First-principles data

Q: What does r²SCAN on r²SCAN+rVV10 geometries give for intact adsorbed CoCp(CO)2 on HfO2(-111) (monoclinic, clean surface) (coverage 0.76 per nm²)?
A: The adsorbate-induced vacuum level shift relative to the adsorbate-free surface is -0.26 eV.